Crystal & Case & Theory & Remark & Result \\
\hline
layered hexagonal (held flat) Ga0.75Sc0.25N with Gd on 16.7% of the cation sites & stress-free, one quasi-random Ga28Sc12Gd8N48 cell & HSE06 on r²SCAN+rVV10 geometries & this method missed its lab check; 4f levels left out & calculated band gap (counting any defect levels) 2.33 eV \\
wurtzite AlN with B on 4.17% of the cation sites & (0001) film at -1% biaxial strain, one quasi-random Al46B2N48 cell, lowest unconstrained path found for polarization reversal in 48 formula units & HSE06 on r²SCAN+rVV10 geometries & - & calculated band gap (at the transition state) 5.35 eV \\
t-HfO$_{2}$:Ni (P42/nmc) with 9.38% Ni on the cation sublattice and 4.69% charge-compensating V_O on the O sublattice & stress-free, one quasi-random Hf29Ni3O61 cell & r²SCAN+rVV10 & not checked against measurements; the tetragonal cell is distorted, and is tetragonal only on average & calculated band gap (counting any defect levels) 2.42 eV \\
non-polar orthorhombic (Pbcn) HfO2 with Zr on 25% of the cation sites, with the dopants filling adjacent cation planes in turn, normal to the polar phase's b axis & stress-free, Hf24Zr8O64 cell & HSE06 on r²SCAN+rVV10 geometries & - & calculated band gap (counting any defect levels) 6.39 eV \\
8-formula-unit SrZrO$_{3}$ perovskite supercell with 6 Ca substituted for Sr & one quasi-random cell, stress-free, space group P21/m & DD-PBE0 on r²SCAN+rVV10 geometries & not checked against measurements & calculated band gap 6.03 eV \\
polar Pca2₁ Hf$_{0.5}$Zr$_{0.5}$O$_{2}$ containing Ba on 3.12% of cation sites together with compensating O-site vacancies on 1.56% of O sites & (001) film at +1% biaxial strain, one quasi-random Zr16Hf15BaO63 cell & DFT (PBEsol) & not checked against measurements & calculated band gap (counting any defect levels) 3.73 eV \\
monoclinic (P21/c) Hf0.5Zr0.5O2 with Be on 3.12% of the cation sites and compensating vacancies on 1.56% of the O sites & clamped to the polar phase's (001) plane at 0% biaxial strain, in its own lowest orientation, one quasi-random Zr16Hf15BeO63 cell & HSE06 on r²SCAN+rVV10 geometries & not checked against measurements & calculated band gap (counting any defect levels) 5.23 eV \\
Ce-doped t-HfO$_{2}$ (P42/nmc, 6.25% Ce on cation sites) & stress-free, one quasi-random Hf30Ce2O64 cell & DFT-LDA & not checked against measurements & calculated band gap (counting any defect levels) 2.49 eV \\